A (1 1 2) slab of Pd5SiSn (space group P4/mmm) was studied in r2SCAN, where its surface energy equals 1.5 J/m2.
A (0 0 1) slab of BaSSn (space group P4/nmm) was studied in r2SCAN+rVV10, where its surface energy equals 0.2 J/m2.
Within r2SCAN, a (2-1-12) slab of AlLuO6Te (space group P312) is found to have a surface energy of 1.5 J/m2.
Within r2SCAN, the (110) surface of Li2IrAs (space group F-43m) is found to have a surface energy of 0.3 J/m2.
Within r2SCAN, a (3 2 1) slab of A15 SbTa3 is found to have a surface energy of 2.1 J/m2.
Within r2SCAN, a (11-23) slab of CrF6LiTl2 (space group R-3m) is found to have a surface energy of 0.4 J/m2.
A (1 1 -1) slab of MoN3Rb3 (space group C2/m) was studied in r2SCAN, where its surface energy equals 0.3 J/m2.
Within r2SCAN+rVV10, a (1 0 -2) slab of Bi2Ga3InNa4Sb14 (space group Pm) (remark: may be polar) is found to have a surface energy of 0.6 J/m2.
Within r2SCAN+rVV10, a (0 0 1) slab of Al3AsKLi2P3 (space group Imm2) is found to have a surface energy of 0.4 J/m2.
A (10-13) slab of CaO (calcium oxide) (space group P6_3/mmc) was studied in r2SCAN, where its surface energy equals 1.3 J/m2. As measured, CaO (Fm-3m) has a mean surface energy of 1.31 J/m² (heat of solution).
Within r2SCAN, the (110) surface of Ti3Cu2O (space group P4132) is found to have a surface energy of 2.0 J/m2.
The (112) surface of MgCdZnAs2 (space group I41/acd) was studied in r2SCAN, where its surface energy equals 0.4 J/m2.
The (210) surface of NiZnAl4 (space group P4/nbm) (no spin) was studied in r2SCAN, where its surface energy equals 1.2 J/m2.
A (1 1 2) slab of FeNi2Pt (space group P4_2/mmc) was studied in r2SCAN, where its surface energy equals 2.0 J/m2.
A (0 2 1) slab of CoZn (space group C222_1) was studied in r2SCAN, where its surface energy equals 1.7 J/m2.
Within r2SCAN, a (0001) slab of Dy2S3 (dysprosium(III) sulfide) (space group R-3c) is found to have a surface energy of 0.4 J/m2.